Simulation summary

Mg₄HgSn₃S₆Te₂ in #107 / PET-OMat-S (machine-learned potential) (remark: doubtful: the cell and its end members may not have kept one structure) / ΔE_mix vs. P4mm Hg₂Mg₂S₃Te and P4mm Sn₂Mg₂S₃Te: -3.639 meV per atom